Experiment gives MnZn3 (α) an ordered moment of 2.5 μB (for Mn, neutron diffraction). RPBE gives MnZn$_3$ (space group P4/mmm) a density of states within about 0.4 eV of the Fermi level of 0.423 states/eV per atom and a largest spin moment on one atom of 2.917 μB.

PBE+D3+SOC gives Mg$_2$PBr (space group P3m1) an energy of formation of -1.07 eV per atom.